InFePBr in P4mm; rev-vdW-DF2; density of states within about 0.2 eV of the Fermi energy: 0.681 states/eV per atom; avg. Fermi velocity v_F: 2.691 10⁵ m/s; electron spin polarization in an energy window around E_F: -9.12 %; maximum local spin moment: 2.051 Bohr magnetons